## gaseous TiF2Cl2, name: dichlorodifluorotitanium
binary-encounter-Bethe (BEB) theory on Hartree-Fock orbitals with an ωB97M-V threshold results
remark: not checked against measurements; Hartree-Fock's electronic state may differ from DFT's
Maxwellian-averaged ionization rate coefficient at an electron temperature of 2 eV: 7.3e-17 m³/s
Maxwellian-averaged ionization rate coefficient at an electron temperature of 3 eV: 9.3e-16 m³/s
Maxwellian-averaged ionization rate coefficient at an electron temperature of 5 eV: 8.4e-15 m³/s
Maxwellian-averaged ionization rate coefficient at an electron temperature of 10 eV: 5.5e-14 m³/s

## gaseous HfCp(NMe2)⁻, anion of: (cyclopentadienyl)(dimethylamido)hafnium
ωB97M-V//ωB97X-D3(BJ) results
lowest-energy spin multiplicity: 2

## Pca2₁ Hf$_{0.5}$Zr$_{0.5}$O$_2$ with 6.25% Si on the cation sites, (001) film at -3% biaxial strain, one quasi-random Hf15Zr15Si2O64 cell, uniform polarization reversal through the tetragonal structure
HSE06 on r2SCAN+rVV10 geometries results
remark: not checked against measurements
energy barrier to polarisation reversal, ΔE$_b$: 80.6 meV per formula unit

## cubic cadmium sulfide [#216], Cl substitutional on S, in the growth that favours it most, with chemical potentials relative to the elements of -2.06 eV for Cl and -1.61 eV for S
r2SCAN with HSE06 band edges results
remark: not checked against measurements
formation energy at the VBM for charge state +1: -1.46 eV
energy of defect formation with the Fermi level at the gap centre: -0.41 eV

## wurtzite AlN with Zn on 8.33% of the cation sites and Zr on 8.33% of the cation sites, stress-free, one quasi-random Al40Zn4Zr4N48 cell, single domain
r2SCAN meta-GGA results
remark: not checked against measurements
piezoelectric tensor element e33: 1.69 C m⁻²
piezoelectric tensor element e31: -0.64 C m⁻²
piezoelectric tensor element e15: -0.32 C m⁻²
piezoelectric stress constant e$_{31}$,f of a clamped thin film: -1.23 C m⁻²

## adsorbed iridium cluster of 3 atoms on clean GaN(10$\bar{1}$0), lowest form found, unreacted with the surface
rev-vdW-DF2 results
remark: the same calculation in r2SCAN+rVV10 missed its lab check
E$_b$ = [n E$_{adatom}$/slab − E$_{cluster}$/slab − (n − 1) E$_{slab}$]/n: 1.45 eV
E$_{detach}$ (one atom to an isolated adatom): 2.18 eV
formation energy per atom with respect to bulk metal: 2.30 eV
energy released per atom on forming the adsorbed cluster from free gas-phase atoms (positive if exothermic): 5.41 eV

## boron at the Σ7 (321)[$\bar{1}$11] symmetric tilt grain boundary in fcc rhodium, substituting for Rh 0.7 Å from the boundary plane, one solute atom per 0.81 nm²
r2SCAN meta-GGA results
remark: this method missed its lab check
solute trapping energy relative to an interstitial site in bulk Rh, negative if trapped: -0.10 eV

## Si(111) with OH chemisorbed on all top-layer Si atoms, one per atom, surface Si atom (bonded to 4 Si; 2.4 Å below the surface's top heavy atom; one of 9 alike)
r2SCAN on r2SCAN+rVV10 geometries results
remark: an idealized termination
ground-state partial charge on Si from Bader analysis: -0.01 e
final-state Bader charge of Si, including the core-hole charge: -1.57 e

## atomic O adsorbed on diamond(111), with one H on each top C atom, coverage 1.14 per nm²
RPBE-D3//r2SCAN+rVV10 results
remark: not checked against measurements; the gap nearly closes, so it's sensitive to the cell and method; at best metastable, as a reacted form is lower in r2SCAN+rVV10
adsorption energy E$_{ads}$ (negative = exothermic): -0.60 eV
E$_{ads}$ (vs. ½ O$_2$): 2.30 eV

## H-passivated Si$_{0.5}$Ge$_{0.5}$(100)-2×1 surface with one H atom per dimer atom, band of the Si-H stretch of SiH bonded to three Ge (one mode per cell) at the reacting site before the step Si-H* + HfCl4 → Si-HfCl3* + HCl, 1.2 nm² cell
rev-vdW-DF2 results
remark: not checked against measurements; one random arrangement of the alloy
out-of-plane IR intensity per cell: 18 km/mol

## TaC (tantalum carbide) [#225], Mo at an interstitial site
PBEsol on r2SCAN geometries results
remark: not checked against measurements
E$_{sol}$(Mo) vs. bulk Mo: 10.85 eV

## wurtzite-type AlN with gadolinium substituted on 33.3% of the cation sites, (0001) film at -3% biaxial strain, one quasi-random Al32Gd16N48 cell
DFT (PBEsol) results
remark: the same calculation in r2SCAN+rVV10 missed its lab check
high-frequency relative permittivity ε$_∞$ perpendicular to c: 6.02
high-frequency relative permittivity ε$_∞$ along c: 6.05